At the r²SCAN level, Ti$_4$PSe$_5$ in C2/m shows an elastic stiffness C11 of 148 GPa, an elastic stiffness C12 of 30.8 GPa, an elastic stiffness C13 of 21.5 GPa, an elastic stiffness C22 of 159 GPa, an elastic stiffness C23 of 46.0 GPa and an elastic stiffness C33 of 124 GPa. At the r²SCAN level, Ru$_5$VTa$_2$B$_2$ in P4/mbm shows an elastic stiffness C11 of 506 GPa, an elastic stiffness C12 of 222 GPa, an elastic stiffness C13 of 181 GPa, an elastic stiffness C33 of 570 GPa, an elastic stiffness C44 of 173 GPa and an elastic stiffness C66 of 172 GPa. Measurements on CrF3 (R-3c) find an ordered moment of 3 μB (for Cr, 4.2 K). At the r2SCAN+U level, CrF3 in Pnma shows a largest on-site spin moment (sphere-integrated) of 2.39 Bohr magnetons, a mean spin-splitting energy over the uppermost 1 eV of the occupied bands of 0.011 eV, a mean spin-splitting energy over the first 1 eV of the unoccupied bands of 0.004 eV and a stabilization energy of the best altermagnetic state over the best competing magnetic state of 1.6 meV per magnetic atom. At the r²SCAN level, In$_2$AgLa in Cmcm shows an elastic stiffness C11 of 107 GPa, an elastic stiffness C12 of 38.1 GPa, an elastic stiffness C13 of 57.9 GPa, an elastic stiffness C22 of 119 GPa, an elastic stiffness C23 of 31.2 GPa and an elastic stiffness C33 of 102 GPa. At the HSE06 level, C$_3$H$_6$N$_{10}$O in P2$_1$/c shows a theoretical band gap of 2.14 eV. According to r²SCAN, Ag$_2$ZrMg in Fm$\bar{3}$m has an elastic stiffness C11 of 125 GPa, an elastic stiffness C12 of 87.5 GPa and an elastic stiffness C44 of 58.3 GPa. According to r²SCAN, LiScNpS4 in Imma has an electron density-of-states effective mass of 12 mₑ, an effective DOS N$_c$ (T = 300 K) of 1e+21 cm^-3, a ΔE to next CB (same spin) of 0.00 eV, a hole effective mass of 4.5 mₑ, a m*$_{DOS}$,h of 3.9 mₑ and a 300 K effective density of valence-band states N$_V$ of 1.9e+20 cm^-3. At the r²SCAN level, BiAu$_2$Mg in P4/mmm shows an optical dielectric constant (real part, 633 nm) of -13 and an imaginary part of the dielectric function at 633 nm of 32. According to HSE06, PtAu2Sn2Bi2 in C2/m has a theoretical band gap of 0.00 eV. At the r2SCAN+U shifted to the HSE06 gap level, MoPbCsF$_6$ in Imma shows an E$_{onset}$ (direct absorption, α = 1/μm) of 4.24 eV, a theoretical onset energy in excess of the band gap E$_g$ of 1.02 eV, an E$_{onset}$ (direct absorption, α = 10/μm) of 5.53 eV, a direct contribution to the absorption coefficient at 589 nm of 0.00 per μm and an ideal solar cell efficiency for a 0.5 μm thick absorber with direct absorption only of 0.2 %. According to r2SCAN+rVV10, CrGeSe3 in P21/m has an occupied Se 4p band centre relative to the VBM of -3.14 eV. According to HSE06, TiIn$_3$Y$_3$Se$_8$ in R$\bar{3}$m has a theoretical E$_g$^SOC of 0.00 eV. According to r²SCAN, Ti$_6$CON in P4$_2$nm has an elastic stiffness C11 of 282 GPa, an elastic stiffness C12 of 212 GPa, an elastic stiffness C13 of 102 GPa, an elastic stiffness C33 of 426 GPa, an elastic stiffness C44 of 143 GPa and an elastic stiffness C66 of 140 GPa. According to r²SCAN, ScHf2Pd9 in P4/mmm has an average volume per atom of 15.7 Å³/atom. At the r²SCAN level, In$_5$HfMg$_4$ in P4/mmm shows a CIELAB lightness L* of 88, a CIE a* of 2, a CIELAB yellow-blue coordinate b* of 0.00 and a chroma C* of 2. At the r²SCAN level, NiUB$_4$ in I4/mmm shows a density of states at the Fermi level with spin-orbit coupling of 0.54 per eV per atom. According to r²SCAN, Al$_2$ZnLa$_3$ in P4/mmm has an elastic stiffness C11 of 69.7 GPa, an elastic stiffness C12 of 35.0 GPa, an elastic stiffness C13 of 41.4 GPa, an elastic stiffness C33 of 68.3 GPa, an elastic stiffness C44 of 42.2 GPa and an elastic stiffness C66 of 42.5 GPa. According to HSE06, KEuBeF₆ in No. 11 has a theoretical band gap of 5.41 eV. At the r²SCAN level, ZnPt$_6$Cr in P4/mmm shows an absolute value of eQV_zz/h at the zinc nucleus of 1.08 MHz and a highest ν$_{NQR}$(Zn) of 0.324 MHz. At the r2SCAN + spin-orbit coupling level, K2BaSb2O7 in I4/mmm shows a VB spin splitting of 0.00 meV, a valence-band spin-splitting constant of 0.00 eV Å, a conduction-band spin splitting of 0.00 meV and a spin-splitting strength α in the conduction band of 0.00 eV Å. At the r2SCAN+rVV10 level, C$_8$H$_{15}$Cl$_3$HgN$_2$ in Cc shows an elastic stiffness C44 of 1.9 GPa, an elastic stiffness C55 of 3.1 GPa, an elastic stiffness C66 of 4.6 GPa, an elastic stiffness C15 of -1.4 GPa, an elastic stiffness C25 of 1.8 GPa and an elastic stiffness C35 of -0.8 GPa. According to r²SCAN, Pu$_2$YNa$_3$S$_6$ in C2/m has a d$_{NN}$(Y–S) of 2.76 Å, a d$_{NN}$(Pu–S) of 2.80 Å and a d$_{NN}$(Na–S) of 2.92 Å. At the r2SCAN shifted to the HSE06 gap level, BaSrO2 in R-3m shows a long-wavelength refractive index of 1.88, an electronic contribution to the dielectric constant of 3.55, a 589 nm refractive index of 1.92, a Δn (long-wavelength limit) of 0.001, a birefringence at 589 nm of 0.002 and a constringence of 30. At the r²SCAN level, Ga$_2$Zn$_2$ScSr in P$\bar{3}$m1 shows an average Bader volume per Sr atom of 21.0 Å^3, an average Bader volume per Sc atom of 11.8 Å^3, an average Bader volume per Zn atom of 20.9 Å^3 and an average Bader volume per Ga atom of 25.3 Å^3.